First-principles data

MoO(PO4) (space group P-1, #2) was studied in HSE06, where its calculated energy gap equals 2.3 eV.

Within HSE06, Sn2OF2 (space group P21/m, #11) is found to have a calculated energy gap of 2.1 eV.